Simulation summary

compound  symmetry  case  method  remark  result
SiO2 (amorphous, OH coverage 4.1 nm⁻²)  -  reaction O-H* + O-Ti(C5Me5)(OMe)2* → (O)2Ti(C5Me5)(OMe)* + MeOH (later ligand exchange; following O-H* + Ti(C5Me5)(OMe)3 → O-Ti(C5Me5)(OMe)2* + MeOH; the grafted Ti is bonded to one O of the surface), calculated in a cell of 1.45 square nanometers  r2SCAN+rVV10  may be largely strain; one patch of a glass that a learned potential made  zero-point correction to the reaction energy to the separated products -0.04 eV
HCOOH* → HCOO* + H* on ethylbenzene-precovered Ru(10-15) (1.8 molecules/nm²)  -  1.69 nm² cell, PhEt: ethylbenzene  RPBE//rev-vdW-DF2  the clean surface's cell may differ in width  E_TS(covered) − E_TS(clean), both relative to the gas phase 0.36 eV
IGZO  P2/m  Ga vacancy next to Sn at the Ga position, cation-ordered structure, total magnetic moment 2 μB for q = 0 and 1 μB for q = -1  HISS + one-dimensional multiphonon theory with HSE06 coupling  one charge is never the lowest (negative U); the spin is unsure; such values missed their lab check badly, and real capture can be far faster  σ_n(T = 300 K) for direct multiphonon capture of an electron at a defect of charge 0 7.2e-18 cm²
pristine W(110)  -  intact adsorbed AlCl3, adsorbate coverage of 0.88 per nm²  r2SCAN on r2SCAN+rVV10 geometries  at best metastable, as a reacted form is lower  adsorbate-modified work function 5.24 eV
silicon (001)-2x1 passivated with chlorine except at the sites involved  -  reaction GeH3SiH3(g) → GeH3* + SiH3* (dissociative adsorption) at the two atoms of one dimer (bare Si and bare Si), calculated in a cell of 2.36 square nanometers  r2SCAN+rVV10  -  ΔZPE (adsorbed reactants → transition state) 0.00 eV; change in zero-point energy from the separated reactants to the transition state 0.00 eV; ZPE correction to E_ads (before reaction) 0.01 eV; zero-point correction to the reaction energy from the separated reactants to the product 0.06 eV
indium zinc oxide (amorphous, 1 In per 2 Zn)  -  O atom (bonded to 2 In and 2 Zn; 3.02 Å from the defect) at an O vacancy (charge +2; the missing O was bonded to 3 In and 1 Zn; nearest metals In at 2.2 Å, Zn at 2.2 Å, In at 2.5 Å, In at 2.5 Å and Zn at 3.2 Å)  DFT (r2SCAN)  such values missed their lab check; a learned potential made the glass; includes a lasting rearrangement of the glass  ¹⁷O quadrupolar coupling constant C_Q -4.00 MHz; EFG tensor asymmetry 0.13
HfO2  Pca21  N on O's site next to Zr on Hf's site, charge +3, at a 3-fold site of O, C1 symmetry, local vibrational mode: the 2nd highest of 2, mainly a stretch of O-N  PBEsol at r2SCAN's lattice  its lab check passed, but had no case like this; may lie within the host's longitudinal optical band  ν_harm 812 cm⁻¹
3C-gallium phosphide  -  P vacancy next to Si at the Ga position, charge -1, spin 1/2, about C1 symmetry, nucleus: Ga with 4 P at 2.35 to 2.37 Å, 4.0 Å from the atom with the most spin  hybrid DFT (HSE06)  a lower, rearranged state exists; the isotropic part lacks core polarization  principal value of A(⁶⁹Ga) closest to zero 95.2 MHz; middle principal value of A(⁶⁹Ga) by magnitude 97.0 MHz; principal value of A(⁶⁹Ga) with the greatest magnitude 115 MHz